First-principles data

| compound | space group | case | method | remark | surface energy per unit area [J m-2] |
|---|---|---|---|---|---|
| (001) tetragonal LaC2 surface | I4/mmm | 9.8 Å thick | DFT (r2SCAN) | doubtful: it includes the strain energy of another functional's geometry | 0.90 |
| (10-10) wurtzite HgTe surface | - | 8.0 Å thick | SevenNet-l3i5 (machine-learned potential) | - | 0.07 |
| (111) vacancy-ordered double perovskite Cs2TeI6 surface | - | 20.1 Å thick | PET-OMat-S (machine-learned potential) | - | 0.02 |
| (11-20) CoNiSi4 surface | R-3m | 7.5 Å thick | revPBE | doubtful: it includes the strain energy of another functional's geometry | 1.26 |
| (010) Nb2O5 surface | Pmmn | 19.3 Å thick | LAK | doubtful: it includes the strain energy of another functional's geometry | 0.66 |
| (11-20) wurtzite InN surface | P6_3mc | 3.5 Å thick | DFT-PBEsol | - | 1.22 |
| (100) TiMoSi2 surface | P2_1/m | 9.7 Å thick | optB88-vdW | - | 1.75 |
| (010) GeSi2C2Sn surface | Cm | 3.4 Å thick | PET-OMAD-S (machine-learned potential) | - | 1.00 |